ordered Cd0.5Zn0.5Se (R3m) (+2% biaxial (0001) strain at constant perpendicular cell length) was studied in GGA-PBEsol, where its strain-induced change in total energy equals 6.842 meV atom⁻¹ and its half-trace of the in-plane stress tensor (compression negative) equals 2.345 GPa.